First-principles data

At the PBE+D3(BJ) level, an atomically thin sheet of PtAsBr [P3m1] (1L nanosheet) (remark: doubtful) shows a VBM depth below vacuum of 5.51 eV.

According to r²SCAN, TiGeO₄ (010) [Cmmm] (thickness t = 12.9 Å) has a VBM depth below vacuum of 8.11 eV.

According to PBE, Pb₂Be₂MgS₅ (100) [C2/m] (thickness t = 12.9 Å) has a VBM depth below vacuum of 5.38 eV.

At the PBE0@PBE level, an atomically thin sheet of Bi₃SbTe₆ [Cm] (thickness of 2 layers) shows a VBM depth below vacuum of 5.27 eV.